Computed values

| crystal | symmetry | system | method | magnetic moment [μB per atom] |
|---|---|---|---|---|
| tetragonal CaMo2O4 (calcium molybdenum oxide) | I4_1/amd, #141 | +1.2% uniaxial strain along [100] | PBEsol | 0.00 |
| Ni3In | Pm-3m | - | r²SCAN+SOC | 0.23 |
| tetragonal LiFeBr4 (lithium iron bromide) | I-4, #82 | - | AM05 | 0.83 |
| tetragonal Ni-Pt-Fe compound NiPt5Fe2 | I4/mmm, #139 | -3.6% biaxial strain in the (001) plane | r²SCAN | 1.19 |